Simulation summary

Compound & System & Functional & Remark & Quadrupole coupling C_Q of ⁷¹Ga [MHz] & Field-gradient asymmetry η \\
\hline
low-density amorphous structure of InGaZnO$_{4}$ at 5.24 grams per cubic centimetre & Ga atom (neighbours O at 1.81, 1.82 and 1.82 Å; H at 1.72 Å; nearest metal Ga at 3.22 Å; 1.72 Å from the defect) at an O vacancy holding two H (charge +2; as one H on metal and a hydroxyl; the missing O was bonded to 2 Ga and 2 Zn; nearest metals Ga at 1.8 Å, Ga at 1.9 Å, Zn at 2.6 Å, Zn at 3.4 Å and Zn at 3.6 Å) & LAK on r2SCAN geometries & such values missed their lab check; a learned potential made the glass; includes a lasting rearrangement of the glass & 21.4 & 0.83 \\